{"formula": "the reaction Ru(acac)2(CO)2(g) + 25 O3(g) → Ru(s) + 12 CO2(g) + 25 O2(g) + 7 H2O(g)", "case": "acac: acetylacetonate", "xc": "r2SCAN+rVV10//rev-vdW-DF2", "remark": "this method missed its lab check, putting depositions too far uphill", "electronic reaction energy [eV]": -95.53, "reaction free energy with each gas at 1 bar (200 °C) [eV]": -107.49, "reaction free energy with each gas at 1 bar (300 °C) [eV]": -110.04, "reaction free energy with each gas at 1 bar (400 °C) [eV]": -112.54}
{"formula": "reaction MoO2Br2(g) + 3/8 (CH3)2NNH2(g) → Mo(s) + 3/4 CO2(g) + 3/8 N2(g) + 2 HBr(g) + 1/2 H2O(g)", "xc": "RPBE//rev-vdW-DF2", "remark": "this method missed its lab check, putting depositions too far uphill", "electronic reaction energy [eV]": 1.53, "reaction free energy with each gas at 1 bar (200 °C) [eV]": -0.10, "reaction free energy with each gas at 1 bar (300 °C) [eV]": -0.40, "reaction free energy with each gas at 1 bar (400 °C) [eV]": -0.69}